Simulation summary

| crystal | space group | theory | result | measured |
|---|---|---|---|---|
| C8H18N2O12Se2V2 | P-1 | r2SCAN+U+rVV10 | largest spin moment within a sphere 0.70 μB | - |
| KAgS2 | C2/c, No. 15 | r2SCAN+rVV10 | electron mass (at 2° from the normal to the ab plane) 0.35 m_e; electron mass (at 2° from a) 0.82 m_e; electron mass (along b) 1.6 m_e | - |
| YCoBN | P4/nmm, No. 129 | r2SCAN | field gradient Vzz (Y) -2.83 ×10²¹ V/m²; field gradient's asymmetry (Y) 0.00; field gradient Vzz (Co) 4.24 ×10²¹ V/m²; field gradient's asymmetry (Co) 0.00; quadrupole coupling size (Co) 43.0 MHz; highest NQR line (Co) 9.22 MHz | - |
| Ag2SnSe2 | R-3m, No. 166 | r2SCAN | plasma frequency 1.28 eV; rms Fermi velocity 3.89 ×10⁵ m/s; resistivity times mean free path 121 ×10⁻¹⁶ Ω m²; lowest plasma frequency 1.24 eV; highest plasma frequency 1.30 eV; resistivity times mean free path along best axis 119 ×10⁻¹⁶ Ω m² | - |
| Cs2GeOS2 | C2/m | r2SCAN+rVV10 | electrons per atom (filled shells, Cs 5p) 6.0; band centre from the valence band top (filled shells, Cs 5p) -7.41 eV; electrons per atom (filled shells, Ge 4s) 0.9; band centre from the valence band top (filled shells, Ge 4s) -8.57 eV; electrons per atom (filled shells, Ge 4p) 1.6; band centre from the valence band top (filled shells, Ge 4p) -4.77 eV | - |
| LaPtAl4Ge2 | R-3m | r2SCAN | resistivity times mean free path along worst axis 66.7 ×10⁻¹⁶ Ω m² | - |
| AgGaTe2 | R3m | r2SCAN+rVV10 | formation energy -0.20 eV per atom | AgGaTe2 (I-42d): formation enthalpy = -140.2 kJ/mol |
| Rb4U3SnS12 | Im-3m, No. 229 | r2SCAN+rVV10 shifted to the HSE06 gap | direct absorption at 589 nm 46 per μm; efficiency of an ideal solar cell 0.5 μm thick by direct absorption 31.2 % | - |
| tetragonal cesium lead tribromide | - | r2SCAN+rVV10 shifted to the HSE06 gap | computed onset above band gap 0.13 eV; onset of direct absorption at 10 per μm 3.32 eV; direct absorption at 589 nm 0.00 per μm; efficiency of an ideal solar cell 0.5 μm thick by direct absorption 12.0 % | - |
| Ni3Pd2Cu | C2/m, No. 12 | r2SCAN | resistivity times mean free path along worst axis 11.4 ×10⁻¹⁶ Ω m²; spin polarisation of current 48 % | - |
| inverse spinel nickel gallate | Imma, No. 74 | r2SCAN+U | electron density of states mass 0.28 m_e; effective density of conduction states at 300 K 3.7e+18 per cm³; distance to the next conduction band of its spin 1.76 eV; hole mass 2.2 m_e; hole density of states mass 5.1 m_e; effective density of valence states at 300 K 2.8e+20 per cm³ | - |
| Ca2CuRh3O8 | Cm, No. 8 | r2SCAN shifted to the HSE06 gap | computed onset above band gap 0.03 eV; onset of direct absorption at 10 per μm 1.03 eV; direct absorption at 589 nm 12 per μm; efficiency of an ideal solar cell 0.5 μm thick by direct absorption 26.2 % | - |